[DD-PBE0 on HSE06 geometries] ZnO, complex of N substituting for O and a Zn vacancy, charge 0, spin 1/2, about C1 symmetry, nucleus: Zn with 3 O at 1.96 to 2.02 Å and 1 N at 1.99 Å, 1.99 Å from the atom with the most spin (remark: this charge is never the stable one): Voronoi atomic spin population ρ = 0.009 electrons
[HSE06 on r2SCAN geometries] amorphous InGaZnO4 of low density (5.24 g/cm³), In atom (bonded to 5 O; 3.74 Å from the defect) at an O vacancy holding two H (charge +2; as one H on metal and a hydroxyl; the missing O was bonded to 2 Ga and 1 Zn; nearest metals Ga at 1.7 Å, Ga at 1.9 Å, In at 4.0 Å, Ga at 4.0 Å and Zn at 4.2 Å) (remark: such values missed their lab check, which had only other elements; a learned potential made the glass): C_Q (e²qQ/h) of ¹¹⁵In = 149 MHz
[binary-encounter-Bethe (BEB) theory on Hartree-Fock orbitals with an ωB97M-V threshold] gaseous GeF4(OH2), name: aquatetrafluorogermanium (remark: not checked against measurements): σ_max (total electron-impact ionization) = 8.08 Å², electron energy at which the ionization cross section peaks = 116 eV
[HSE06 on r2SCAN geometries] amorphous 2:3:1 indium-gallium-zinc oxide, O atom (bonded to 2 In and 1 Ga; 3.30 Å from the defect) at an O vacancy (charge 0; the missing O was bonded to 1 In and 3 Ga; nearest metals In at 1.8 Å, Ga at 2.0 Å, Ga at 2.3 Å, Ga at 2.3 Å and Zn at 3.5 Å) (remark: such values missed their lab check; a learned potential made the glass): ¹⁷O quadrupolar coupling constant C_Q = 5.52 MHz
[scalar-relativistic Hartree-Fock] isolated system of one neutral selenium atom and one neutral rhenium atom, energies in the center-of-mass system, classical scattering by the repulsive branch of the lowest state identified (remark: not checked against measurements): transport cross section at 100 eV = 4.92 Å², transport cross section at 300 eV = 3.13 Å², transport cross section at 1000 eV = 1.75 Å², transport cross section at 3000 eV = 0.975 Å²
[DFT (PBEsol)] P42/nmc tetragonal Hf0.25Zr0.75O2 containing 3.12% cerium on the metal sites, fully relaxed, single Zr24Hf7CeO64 SQS: shortest pseudocubic lattice parameter = 5.074 Å, intermediate pseudocubic lattice parameter = 5.075 Å, largest of the three pseudocubic cell lengths = 5.183 Å
[DFT (LDA)] wurtzite AlN with La on 16.7% of the cation sites, (0001) film at +1% biaxial strain, one quasi-random Al40La8N48 cell (remark: the same calculation in r2SCAN+rVV10 missed its lab check): kt² = 6.4 %
[dielectric-dependent range-separated hybrid r2SCAN] interstitial Mo inside the layer in free-standing monolayer MoSSe (Janus 2H) (remark: the same atoms are lower as another defect; such values missed their lab check): (-/0) acceptor level above the valence band = 2.24 eV, (-/0) acceptor level below the conduction band = 0.35 eV, vacuum-aligned ε(0/-1) = -4.09 eV, (2-/-) double acceptor level above the valence band = 2.68 eV, (2-/-) double acceptor level below the conduction band = -0.09 eV, vacuum-aligned ε(-1/-2) = -3.65 eV
[scalar-relativistic r2SCAN] an isolated pair of neutral S atoms, lowest electronic state found, relative to the separate atoms (remark: not checked against measurements): interaction energy ΔE_int at 0.45 Å = 872.6 eV, interaction energy ΔE_int at 0.5 Å = 646.5 eV, interaction energy ΔE_int at 0.6 Å = 380.6 eV, interaction energy ΔE_int at 0.7 Å = 241.9 eV, interaction energy ΔE_int at 0.8 Å = 161.7 eV, interaction energy ΔE_int at 0.9 Å = 108.0 eV
[DFT (PBEsol)] Sc-doped antipolar orthorhombic Pbca ZrO2 with 6.25% Sc on the cation sites and 1.56% charge-compensating O vacancies on the O sites, fully relaxed, single Zr30Sc2O63 SQS (remark: not checked against measurements): energy relative to the polar orthorhombic Pca2_1 phase = -7.8 meV per formula unit
[PBEsol + Boltzmann transport with a constant relaxation time] LaMgCu2 in P63/mmc, No. 194, r2SCAN-relaxed structure (remark: the same calculation in r2SCAN missed its lab check on Hall coefficients for a constant mean free path; so anisotropic that a polycrystal's value can lie far from the mean): 295 K ordinary Hall coeff. (low field, B along a, − for electrons, + for holes) = 2.07 ×10⁻¹⁰ m³/C, low-field ordinary Hall coefficient R_H at 295 K for B ∥ c = 1.26 ×10⁻¹⁰ m³/C, ordinary Hall effect (OHE) coefficient averaged over orientations at 295 K (weak field, negative for electrons) = 1.80 ×10⁻¹⁰ m³/C
[r2SCAN with HSE06 band edges] GaP, Ru substituting for Ga (remark: less sure for a partly filled d or f shell): (0/+) donor level above the valence band = 0.81 eV, (0/+) donor level below the conduction band = 1.44 eV, (-/0) acceptor level above the valence band = 1.40 eV, (-/0) acceptor level below the conduction band = 0.86 eV
[r2SCAN-D4/SMD//B3LYP-D4 with 12 explicit outer waters] aqueous half-reaction [CrO2F4]²⁻ + 3 H⁺ + 3 e⁻ ⇌ [CrF4(OH)(H2O)]²⁻ (remark: the method's mean absolute error on like measurements is 0.30 V): standard electrode potential vs SHE = 1.32 V
[DFT (r2SCAN)] amorphous 1:1:2 indium-gallium-zinc oxide, Zn atom (bonded to 4 O; 3.69 Å from the defect) at interstitial H (charge -1; as a hydroxyl; nearest metals Zn at 2.3 Å, Zn at 2.4 Å, In at 2.5 Å, Zn at 2.8 Å and Zn at 3.1 Å) (remark: not checked against measurements; a learned potential made the glass; metals trap two of the electrons, and in HSE06 such forms are almost never as stable as charge +1; without the cell's charged background, about 0.2 eV higher per unit of positive charge; with the core hole its sign may differ): initial-state Zn 1s binding energy relative to the average for zinc in the defect-free film = -0.55 eV, initial-state chemical shift of the Zn 1s XPS binding energy from the same atom's defect-free value = -0.10 eV
[ωB97M-V/SMD//B3LYP-D4 with no outer waters] [MoCl(OH)5]2- (solvent: water), octahedral, S = 1: HOMO eigenvalue = -7.594 eV, LUMO eigenvalue (state may have diffuse character) = 0.711 eV, solvation free energy (continuum model) = -880.1 kJ mol⁻¹, dipole moment relative to the centre of mass = 3.21 D
[ωB97M-V/SMD//B3LYP-D4 with no outer waters] water-solvated CH2O2, singlet, protonated at carboxyl O; ligand, in any protonation state: formate: HOMO eigenvalue = -11.050 eV, LUMO eigenvalue (state may have diffuse character) = 1.097 eV, solvation free energy (continuum model) = -24.7 kJ mol⁻¹, total dipole μ_tot = 2.46 D
[ωB97M-V/C-PCM//B3LYP-D4] Si-Si oxidation step for SiGe in aqueous H2O2 (cluster model: Si(GeH3)2(OH)-SiH3), with 3 extra water molecules treated explicitly, 1 mol L⁻¹ etchant, oxidation via a multistep mechanism (remark: this method missed its lab check): Gibbs free energy of the reactant complex relative to the separated reactants at 25 °C = 31.3 kJ mol⁻¹, Gibbs free energy of the intermediate (adduct) relative to the separated reactants at 25 °C = 83.1 kJ mol⁻¹, G_rel of TS2 (Si–O formation + Si–Si scission + O–O scission + H transfer, 25 °C, zero at isolated reactants) = 113.7 kJ mol⁻¹, product-complex free energy at 25 °C, referenced to the free reactants = -503.3 kJ mol⁻¹
[r2SCAN on r2SCAN+rVV10 geometries] organosilicate glass (SiCOH) in porous form (methyl:Si = 2:3, cell formula Si27C18O45H54), one Kr atom, single-cell bottleneck, center-to-nearest-atom distance 3.04 Å in the pristine glass, closest approach 3.08 Å between Kr and H (remark: not checked against measurements; the glass is a bond-switching model; what the saddle joins is unconfirmed; a lower path may be missing; the top is approximate, as no saddle converged): activation energy of permeability (peak of the lowest-barrier path across the glass, gas-phase reference) = -0.02 eV, diffusion activation energy E_D (maximum along the most favourable pathway through the glass, measured from the most stable site) = 0.05 eV
[scalar-relativistic Hartree-Fock] isolated system of one neutral cadmium atom and one neutral xenon atom, energies in the center-of-mass system, classical scattering by the repulsive branch of the lowest state identified (remark: not checked against measurements): transport cross section at 100 eV = 5.76 Å², transport cross section at 300 eV = 3.69 Å², transport cross section at 1000 eV = 2.10 Å², transport cross section at 3000 eV = 1.12 Å²
[ωB97M-V/SMD//B3LYP-D4 with no outer waters] [Si(C4H4O5)(OH)3]− in water, trigonal bipyramidal, singlet, ligand bound by 1 alcohol O and 1 carboxyl O, protonated at carboxyl O; ligand, in any protonation state: L-malate: HOMO eigenvalue = -10.017 eV, LUMO eigenvalue (state may have diffuse character) = 0.764 eV, solvation free energy (continuum model) = -289.9 kJ mol⁻¹, dipole moment relative to the centre of mass = 9.51 D
[r2SCAN+rVV10 on rescaled rev-vdW-DF2 geometries] one I-for-Al substitution 4.7 Å deep in θ-CuAl2(001) with Al termination (remark: the same calculation in rev-vdW-DF2 missed its lab check on pure metals; run without spin, though it may be magnetic): energy to replace one aluminum atom with iodine, referred to gaseous HI less half a molecule of H2 and to solid aluminum = 2.84 eV
[HSE06 ΔSCF on r2SCAN+rVV10 geometries] clean monoclinic HfO2(-111) surface, O atom (bonded to Mo) of intact adsorbed MoO2Cl2, coverage 0.76 × 10¹⁴ cm⁻² (remark: not checked against measurements): O 1s CLS vs. Mo-bonded O in gas-phase MoO2Cl2 = -2.15 eV
[DFT (r2SCAN)] a-Ga-Zn-O (cation ratio Ga:Zn = 1:2), O atom (neighbours Ga at 1.79 Å (which has 3 O), Zn at 1.94 Å (4 O), Zn at 1.96 Å (4 O); 3.13 Å from the defect) at an O vacancy (charge +1; the missing O was bonded to 1 Ga and 2 Zn; nearest metals Ga at 1.9 Å, Zn at 2.2 Å, Zn at 2.3 Å, Zn at 3.3 Å and Zn at 3.4 Å) (remark: a learned potential made the glass; this form is never the stable one in HSE06): l = 0 component of the spin population in the atom's PAW augmentation sphere = 0.005 electrons, p-orbital spin population in the atom's PAW sphere = 0.045 electrons
[scalar-relativistic r2SCAN] isolated system of one neutral bromine atom and one neutral krypton atom, most stable electronic state found: energy difference ΔE between the second-lowest and lowest electronic configurations found at a separation of 2.8 Å = 0.71 eV, energy difference ΔE between the second-lowest and lowest electronic configurations found at a separation of 3 Å = 0.42 eV